{"compound": "uncovered (110) face of molybdenum", "system": "surface Mo atom (bonded to 10 Mo, and to N and C of the adsorbate; 0.1 Å above the adsorbate-free surface's top heavy atom) beside reacted SiH2(NEt2)2 (split into C8H21N2Si (on Mo) and H (on Mo)), surface concentration Γ = 0.65 nm⁻²", "method": "r²SCAN ΔSCF on r²SCAN+rVV10 geometries", "remark": "its lab check passed, but had no case like this; other products may be lower", "Mo 3d5/2 binding energy (referenced to the Fermi level, calibrated to one measured line) [eV]": 227.91, "molybdenum 3d5/2 core-electron binding energy shift (ΔCEBE) from the same level in the substrate [eV]": 0.01, "Mo 3d5/2 BE shift from the substrate line (initial-state part only) [eV]": 0.16, "relaxation contribution to the Mo 3d5/2 chemical shift with respect to the substrate peak [eV]": -0.15}